Calculated properties

At the r²SCAN ΔSCF level, a Si-on-Hf antisite in hafnium silicate (I4_1/amd) (charge -2, atom: O with 2 Si at 1.63 to 1.91 Å and 1 Hf at 2.22 Å, 1.9 Å from the defect) (remark: such values missed their lab check) shows a core-level O 1s binding-energy shift (relative to the perfect crystal) of -0.56 eV, an initial-state part of the O 1s shift (relative to the perfect crystal) of -0.43 eV and a final-state (screening) part of the O 1s shift (relative to the perfect crystal) of -0.13 eV.
At the ωB97M-V//ωB97X-D3(BJ) level, the gas-phase dissociative electron attachment e⁻ + SiMe3(OH) → SiMe3⁻ + OH (remark: not checked against measurements) shows a thermochemical threshold energy at 0 K of 4.73 eV.
According to r²SCAN on HSE06 geometries, a B substitutional on Si adjacent to a Ga substitutional on Si in low quartz (silica) (charge -1, spin 1/2, about C1 symmetry, nucleus: O with 1 B at 1.53 Å and 1 Ga at 1.91 Å, with the most spin) has a quadrupole coupling eQVzz/h of ¹⁷O of -12.0 MHz and a net spin on the atom (in its Voronoi cell) of 0.806 electrons.
At the DFT (r2SCAN) level, amorphous InGaZnO4 with one O atom replaced by N (charge -1, as a nitride ion, with N bonded to Ga at 1.90 Å, Zn at 1.91 Å, Ga at 2.02 Å, In at 2.10 Å) (remark: a learned potential made the glass) shows a highest harmonic wavenumber of the defect's atoms, with the host held of 690 cm-1 and a Bader charge of that N of -1.57 e.
According to r²SCAN+rVV10//rev-vdW-DF2, the tantalum trialuminide (2 1 3) surface (I4/mmm) (outer planes as cut: Ta/Al/Al/Al at depths of 0.0/0.4/0.7/1.1 Å, axes: 3.8 × 3.8 × 8.6 Å) (remark: not checked against measurements) has a surface energy (at mid-range chemical potentials) of 2.92 J/m2.
According to PBEsol ΔSCF on r²SCAN+rVV10 geometries, a C atom (bonded to 3 H and C; one of 2 alike) of gaseous 1-isopropylcyclopentadiene (iPrCpH) (isolated molecule) has a core-level C 1s binding energy (from the vacuum level, calibrated to one measured line) of 290.37 eV and a core-level C 1s binding-energy shift (relative to C bonded to 4 H in gaseous CH4) of -0.47 eV.
According to r²SCAN+rVV10, an N atom (bonded to 2 H and N, and to Ir of the surface) of intact adsorbed N2H4 on Ir(111), with a quarter layer of O in fcc hollows (2×2) (coverage 0.98 per nm²) has a bond length N-H of 1.02 Å, a bond length N-N of 1.44 Å, a bond length N-Ir (to the surface) of 2.13 Å and a height above the adsorbate-free surface's top heavy atom of 1.0 Å.
According to r²SCAN+rVV10, Hf_Zr at the 180° domain wall on (100) in polar orthorhombic Hf0.5Zr0.5O2 (space group Pca2_1) (with the tetragonal pattern kept and the polar layers in register, cations ordered in planes that alternate along c, charge 0, defect at (0.5, 0, 0.5) of the non-polar parent's cell, one defect per 51 Å² of wall) (remark: not checked against measurements) has a size of its energy difference between the two domains of 0.001 eV.
At the HSE06 on r²SCAN geometries level, a Zn atom (neighbours O at 1.96, 1.97, 2.00 and 2.04 Å; nearest metal Zn at 2.71 Å; 4.6 Å from the defect) at an O vacancy (charge +1; the missing O was bonded to 2 In and 1 Ga; nearest metals In at 1.9 Å, Ga at 2.2 Å, In at 2.2 Å, Zn at 3.8 Å and In at 3.9 Å) in a-InGaZnO (In:Ga:Zn = 2:1:1) (remark: not checked against measurements; a learned potential made the glass; the isotropic part lacks core polarization; this form is never the stable one in HSE06) shows an isotropic ⁶⁷Zn hyperfine coupling of 5.1 MHz, a principal ⁶⁷Zn hyperfine value (smallest in size) of 4.6 MHz, a principal ⁶⁷Zn hyperfine value (middle in size) of 4.7 MHz and a principal ⁶⁷Zn hyperfine value (largest in size) of 6.0 MHz.
According to DD-PBE0 on HSE06 geometries, interstitial Ti in wurtzite GaN (P63mc) (charge +3, spin 1/2, about Cs symmetry, nucleus: Ga with 4 N at 1.94 to 2.00 Å, 3.64 Å from the atom with the most spin, mean of 2 alike) (remark: the isotropic part lacks core polarization) has an isotropic ⁶⁹Ga hyperfine coupling a of 11.7 MHz and an axial ⁶⁹Ga hyperfine coupling b (A∥ = a + 2b) of 0.94 MHz.
At the r²SCAN + a Boltzmann size-effect model level, Cu2As (P4/nmm) (averaged over orientations, single crystal with fully diffuse surfaces) (remark: not checked against measurements; its bulk resistivity comes from a calculation that missed its lab check) shows a thin-film resistivity at 295 K (5 nm thick) of 24.2 μΩ cm, a thin-film resistivity at 295 K (10 nm thick) of 19.0 μΩ cm, a thin-film resistivity at 295 K (20 nm thick) of 16.3 μΩ cm and a thin-film resistivity at 295 K (50 nm thick) of 14.8 μΩ cm.
At the r²SCAN with HSE06 band edges level, a B substitutional on O in cubic yttrium oxide (Ia-3) (in the growth that favours it most, with chemical potentials relative to the elements of -0.95 eV for B and -6.46 eV for O) (remark: an unsure finite-size correction; not checked against measurements) shows a formation energy with Fermi level at valence band top (charge +5) of -13.09 eV and a formation energy with Fermi level at valence band top (charge +4) of -10.63 eV.